Simulation summary

Calculations on the (010) surface of NaMnH4 in Cmmm (6.8 Å film) with DFT-PBEsol yield a workfunction of 4.60 eV.